First-principles data

When a (10-10)-oriented hexagonal CsVI3 surface (P63/mmc) (20.7-Å-thick slab) is calculated with mBEEF (remark: not the ground state), the magnetic moment is 0.60 μB/atom.

We ran BEEF-vdW on a (110)-oriented tetragonal Ir4CoAl5 surface (P4/mmm) (6.3-Å-thick slab) and found that its magnetic moment is 0.02 μB/atom.